francium lithium americium bromide (Fr₂LiAmBr₆) (space group No. 225) by r2SCAN+rVV10 => electron density of states mass 2.7 m_e, effective density of conduction states at 300 K 1.1e+20 per cm³, distance to the next conduction band of its spin 3.52 eV, distance to the conduction bottom of the other spin 2.68 eV, hole mass 3.4 m_e, hole density of states mass 6.4 m_e